Computed values

Compound & Space group & Case & Functional & Result \\
\hline
Ru6ZnSi5 & C2/m & Pb substituting for Si (site 1 of 3), 1 in 10 & r²SCAN & electronic density of states near the Fermi level (within about 0.4 eV) 0.299 states/eV per atom \\
InNi$_{2}$CoSb & P-6m2 & - & GGA-PBEsol & bulk modulus B 148 GPa \\
Pd$_{5}$S$_{2}$ & P-1 & neutral Pd monovacancy (V$_{\mathrm{Pd}}$) (4-fold site), 28-site supercell & MS-B86bl & electronic density of states near the Fermi level (within about 0.4 eV) 0.587 states/eV per atom \\
tetragonal NdCo₂As₂ & I4/mmm, tetragonal & - & r²SCAN & atomic volume 16.5 Å3/atom \\